Simulation summary

Ga4Se3S (Pmn21), neutral Ga vacancy defect (Vac_Ga) (site 4 of 4), 32-atom cell, from the pure elements | rVV10 | energy of formation: 2.51 eV
SrAg2GaGe (I4mm), neutral Ag vacancy defect (Vac_Ag), 25-atom cell, from the pure elements | PBEsol | energy of formation: 1.00 eV
SrPdAg4 (F-43m), neutral Ag-on-Pd antisite, 24-atom cell, from the pure elements | PET-OMAD-S (machine-learned potential) | energy of formation: 0.02 eV
Co2Pd (P-62m), neutral Co-on-Pd antisite (Co_Pd), 36-atom cell, Pd-rich | PBEsol | energy of formation: -0.28 eV
CaPdRuGe2 (I-4m2), neutral Ca vacancy defect (Vac_Ca), 25-atom cell, from the pure elements | r²SCAN+SOC (remark: doubtful: it includes the strain energy of another functional's geometry) | energy of formation: 3.28 eV
PbMn2I6 (C2/m), neutral Pb-on-I antisite (Pb_I) (next to 1 Mn and 2 Pb), 36-atom cell, from the pure elements | MACE-MPA-0+D3(BJ) (machine-learned potential) | energy of formation: 2.85 eV
Pd3Ni3Ag2Sn4 (P2/m), neutral Sn vacancy defect (Vac_Sn) (site 2 of 2), 24-atom cell, from the pure elements | PBEsol | energy of formation: 2.21 eV
Sb6SSe3Te5 (P1), neutral Se vacancy defect (Vac_Se) (site 2 of 3), 30-atom cell, from the pure elements | LDA (remark: doubtful: it includes the strain energy of another functional's geometry) | energy of formation: 1.38 eV